DFT results

DFT (r2SCAN) predicts that YAg₂Al₂ [P4/nmm, no. 129] has a color coordinate L* of 73, a CIELAB a* (+ red, − green) of 8, a CIELAB yellow-blue coordinate b* of 1 and a chroma C* of 9.